ordered W0.75Mo0.25S2 (space group Pm) was studied in PBE+D3(BJ), where its ΔE_f equals -0.80 eV/atom.

Within PBEsol, WTiGe2 (space group Pmm2) (remark: without LO-TO splitting) is found to have a highest Γ-point phonon frequency of 334 1/cm.

silicon-III (under 4.5 GPa pressure) was studied in PET-MAD-S 1.6 (machine-learned potential), where its wavenumber of the lowest-lying optical phonon at the Brillouin zone centre (negative if imaginary) equals 166.1 1/cm.

Within LAK, Ag2CuSn (space group Pmm2) (remark: doubtful: it includes the strain energy of another functional's geometry) is found to have a ΔE_f of 0.16 eV/atom.

TaWMo2C4 (space group P-6m2) (uniaxial [1-100] strain of -3%) was studied in PET-OMat-S (machine-learned potential), where its volume per atom equals 12.3 Å3/atom.

Within PBEsol, Au3Ag2Sn (space group C2/m) is found to have a volume per atom of 17.9 Å3/atom.

Li2PbTeO6 (space group R3) was studied in PBE (remark: doubtful), where its m_h* (harmonic average over directions) equals 2.607 m₀.

Sr2TiFeO6 (space group Fm-3m) (using the Sr2RuFeO6 cell parameters) was studied in r2SCAN, where its mean nearest-neighbour (NN) spacing equals 2.123 angstrom and its ⟨d_NN⟩ (Ti site, 6-fold coordination) equals 1.973 angstrom.

Within MACE-MPA-0 (machine-learned potential), chalcopyrite silver aluminum selenide (space group I-42d) (remark: without LO-TO splitting) is found to have a highest Γ-point phonon frequency of 343 1/cm.

Within rev-vdW-DF2, Pb4Sb2S5Te2 (space group R-3m) (uniaxial [1-100] strain of -1.6%) is found to have a strain energy of 1.384 meV/atom and a σ_uniaxial (tensile > 0) of -0.977 GPa.

Ti2CoCu (space group P4/mmm) (uniaxial [100] strain of +1%) was studied in PBEsol, where its volume per atom equals 13.3 Å3/atom.

SnGeSTe (space group R3m) was studied in HSE06@PBE, where its calculated band gap equals 0.52 eV.

A two-dimensional structure of ordered VS1.5Se0.5 was studied in PBEsol (remark: doubtful), where its workfunction equals 5.69 eV.

ordered Si0.5Ge0.5 (space group Cm) was studied in GFN1-xTB (tight binding), where its volume per atom equals 23.1 Å3/atom.

Within MS2, LaTaO4 (lanthanum tantalate) (space group P-4m2) is found to have a m_e* of 0.83 m₀.

ordered Sc0.75In0.25N (space group R-3m) (using the Sc3GaN4 cell parameters) was studied in PBE, where its calculated smallest direct gap equals 1.116 eV.